First-principles data

## monoclinic Nb2O5(100)/monoclinic AlNbO4(20-1) heterojunction
r²SCAN+rVV10 with HSE06 band edges results
valence band offset ΔEv (positive if lower in AlNbO4): -1.05 eV
conduction band offset ΔEc (positive if lower in AlNbO4): -2.05 eV

## monolayer h-BN on TaS2
r²SCAN+rVV10 with HSE06 band edges results
electron barrier height: 4.925 eV
hole barrier height: 0.695 eV

## Sn(100)/MoSi2(101) stack
r²SCAN+rVV10 results
interfacial cleavage energy: 1.76 J m⁻²
W_adh (upper limit 2 × metal surface energy): 1.19 J m⁻²
contact angle θ: 0 deg
film–substrate separation: 2.25 angstrom

## substitutional Ge on the Si site at the type-B NiSi2/Si(111) interface, 1.95×10¹⁴ cm⁻²
r2SCAN results
remark: an idealized interface; this method failed its lab check
interfacial segregation energy (Si bulk reference): -0.01 eV
segregation energy E_seg from the NiSi2 interior: -0.48 eV
partition energy in NiSi2 relative to Si: 0.47 eV
change in n-type Schottky barrier height (doped − undoped): -0.01 eV

## largely disordered BaMo electrode on amorphous ZrO2, with 2 interfacial O atoms per nm²
r²SCAN with HSE06 band edges results
remark: a learned potential made the glass; doubtful
hole barrier height: 4.482 eV

## δ-NbN(100)/tetragonal CuAl2(101) interface
r²SCAN+rVV10 results
work of separation (WoS): 1.70 J m⁻²
shortest film–substrate distance: 1.92 angstrom
contact potential difference (CPD): -1.46 eV

## substitutional Ti on the Ni site at the NiSi2(001)/Si(001) interface, 1.69×10¹⁴ cm⁻²
r2SCAN results
remark: another sort of site lies lower; an idealized interface; this method failed its lab check
Schottky barrier height for electrons, φBn: 0.17 eV
hole barrier height: 0.61 eV

## monolayer WS2 on Tl(10-10)
r²SCAN+rVV10 results
vacuum level shift on adding the 2D layer: 0.520 eV

## MgAg/F-terminated diamond(100)
r2SCAN results
γ_int: -3.30 J m⁻²

## BaTiO3/BaZr0.5Ti0.5O3 on BaTiO3(001)
a dielectric-dependent hybrid + SOC results
remark: this method failed a lab check: barrier for electrons
conduction band offset ΔEc (positive if lower in BaTiO3): 0.488 eV

## monoclinic MnPS3(001)/orthorhombic Zn2SnO4(101) [spinel (111)] heterojunction
r²SCAN+rVV10 with HSE06 band edges results
valence band offset ΔEv (positive if lower in Zn2SnO4): -1.24 eV
conduction band offset ΔEc (positive if lower in Zn2SnO4): -1.07 eV

## Ti(0001)/HfSiO4(100) stack
r²SCAN+rVV10 results
film–substrate separation: 1.63 angstrom

## CdPSe3 on arsenene
HSE06 with r²SCAN's spin-orbit shift results
calculated energy gap of arsenene: 2.117 eV
calculated energy gap of CdPSe3: 2.368 eV

## Co3B/CdS(10-10)
r²SCAN with HSE06 band edges results
remark: this method failed its lab check
electron barrier height: 0.28 eV
hole barrier height: 1.88 eV

## P63mc GaN(0001)A on P-6m2 GaSe(0001)
r²SCAN+rVV10 results
work of separation (WoS): 0.42 J m⁻²
shortest film–substrate distance: 1.83 angstrom
interfacial dipole energy: -0.26 eV

## β-SiB3(010)/cubic BaF2(110) interface
r²SCAN+rVV10 results
work of separation (WoS): 0.84 J m⁻²
shortest film–substrate distance: 1.80 angstrom
interfacial dipole energy: 3.68 eV